formula & space group & method & remark & volumetric mass density [g/cm^3] & measured \\
\hline
BaZn2(SeO3)2Cl2 & R-3m, #166 & r2SCAN meta-GGA & elastically unstable & 4.55 & - \\
iron digermanide & P4/mmm, #123 & r2SCAN meta-GGA & - & 7.28 & FeGe2 (tetragonal, I4/mcm): density 7.7 g/cm³ \\